Computed values

HSE12+SOC run on SrPtZn2Ga in Imm2 finished: computed electronic band gap = 0.0 eV
N12 run on diamond (C) finished: one-third of the trace of the high-frequency dielectric tensor = 6.494, directionally averaged long-wavelength refractive index = 2.548, double refraction (n_e − n_o) = 0.000; vs experimental value: electronic permittivity = 5.7 (diamond, square of refractive index), refractive index = 2.41 (diamond, average index); C (graphite, P63/mmc): size of the birefringence = 0.5 (single crystal)
DFT (PBEsol) run on Ca3Al2O6 in #139 finished: static dielectric constant = 18; vs experimental value: Ca3Al2O6 (Pa-3): static permittivity = 14.5 (ceramic, microwave frequency, sintered at 1425 C)
r2SCAN+D3(BJ) run on RuO4 in #121, P = 6 GPa finished: cell volume per atom = 12 Å^3/atom
hybrid DFT (HSE06) run on Cs5AuO2Se in P4/mmm, on the lattice of Cs5AuO2Te finished: lowest zone-center optical phonon frequency (negative if imaginary) = 25.49 cm-1
HSE12s run on Cu2SnTe3 in #44 (remark: doubtful) finished: computed min. direct gap = 0.401 eV
HSE06+BSE run on SrCO3 in #44 finished: lowest direct exciton binding energy = 2.824 eV, energy of the lowest optically active exciton = 5.894 eV, n at 589 nm including e–h interaction = 1.730; vs experimental value: SrCO3 (Pnma): refractive index = 1.61 (at 589 nm)
LDA (VWN) run on Ta4Au in I4/m, +2% biaxial strain in the (110) plane finished: computed electronic band gap = 0.0 eV
DFT (r2SCAN) run on Y2LuFeO in #123, P = 15 GPa finished: cell volume per atom = 18 Å^3/atom
DFT (PBEsol) run on HfNb3O6 in #148 (remark: doubtful) finished: one-third of the trace of the high-frequency dielectric tensor = 7.046, directionally averaged long-wavelength refractive index = 2.655
DFT (PBEsol) run on CrMn2Pt in #123 (remark: doubtful) finished: elastic stiffness constant C12 = 122.4 GPa, elastic stiffness constant C13 = 127.5 GPa, elastic stiffness constant C33 = 329.1 GPa, elastic stiffness constant C44 = 181.6 GPa, largest atomic spin magnetic moment = 2.059 μ_B, ν (Hill average) = 0.201
r2SCAN+rVV10+SOC run on Cd3Zn2SSe4 in R3m finished: formation enthalpy = -0.8 eV atom⁻¹
r2SCAN+SOC run on Au, +3% uniaxial strain parallel to [001] finished: ρλ perpendicular to the c-axis = 8.563 10⁻¹⁶ Ω m², c-axis resistivity–mean free path product = 8.416 10⁻¹⁶ Ω m², uniaxial stress σ (positive in tension) = 1.286 GPa
DFT (r2SCAN) run on RuPtO4 in #65 finished: average DOS within approximately ±0.4 eV of the Fermi level = 0.386 states/eV per atom, DOS spin polarization near E_F = 20.72 %, maximum zone-centre phonon frequency ω_max of the modelled cell = 738.2 cm-1, largest atomic spin magnetic moment = 0.719 μ_B
DD-r2SCANH run on Cs2BaH4 in #139 finished: computed min. direct gap = 4.953 eV
HSEsol run on ZnGe in #12 finished: average DOS within approximately ±0.2 eV of the Fermi level = 0.179 states/eV per atom, average Fermi velocity = 9.426 10⁵ m/s